First-principles data

Q: What does DFT (PBEsol) give for Rh6Cu3SnSi2 (Immm)?
A: The polycrystalline longitudinal sound velocity is 5.712 km s⁻¹, the polycrystalline transverse sound velocity is 2.776 km s⁻¹ and the θ_D from elastic constants is 394.7 K.